DFT results

In experiments on HfCo3 (C15, Fd-3m), the saturation moment per atom is 0.09 μB. When HfCo₃ (Fm-3m, cubic) is calculated with r2SCAN, the net spin moment is 1.1 Bohr magnetons per atom.
We ran PBEsol+DMFT at 600 K on cubic SrRhO₃ (double counting: following, kelvin: 600) and found that its magnetic-ion PDOS normalized to the total DOS at the poorer DMFT gap edge (0 when the gap is absent or determined by a wide band) is 0.0 %.